Computed values

| Compound | System | Functional | Remark | Result |
|---|---|---|---|---|
| amorphous SiO2 with a surface concentration of 1.4 free –OH sites/nm² | etch step (*O)3SiF + HCl(g) → (*O)2SiClF + *OH (HCl breaking the Si-O back bond), at the Si that starts bonded to F at 1.58, O at 1.62, O at 1.64 and O at 1.66 Å, whose 1.66 Å bond breaks, 1.45 nm² cell | HSE06-D3(BJ)//r2SCAN+rVV10 | not checked against measurements; one patch of a glass that a learned potential made; one site of one small amorphous model; the surface is metastable, as it has a lower form | reactant adsorption energy (negative if bound) -0.33 eV; relative energy of the product (separated reactants = 0) -1.22 eV; energy change on forming the product from the separated reactants at the most favourable site identified -1.33 eV |
| O vacancy occupied by two H atoms in amorphous InGaZnO4 with a cooling rate of 3 K ps⁻¹ | 8 sampled sites that can trap electrons, Fermi level at the conduction band minimum | HSE06 hybrid DFT | a learned potential made the glass; not checked against measurements | percentage of sites whose stable charge state is +2 100 % |